{"formula": "Pd4Sb4Zr3", "sg": "I-42m, no. 121", "xc": "r2SCAN", "second-order elastic constant C11 [GPa]": 160, "second-order elastic constant C12 [GPa]": 87.8, "second-order elastic constant C13 [GPa]": 85.9, "second-order elastic constant C33 [GPa]": 160, "second-order elastic constant C44 [GPa]": 51.2, "second-order elastic constant C66 [GPa]": 57.2}
{"formula": "AgBr8H2Pu", "sg": "P-1, no. 2", "xc": "r2SCAN+rVV10", "opposite-spin valence band edge below the VBM [eV]": 0.06, "opposite-spin conduction band edge above the CBM [eV]": 1.77}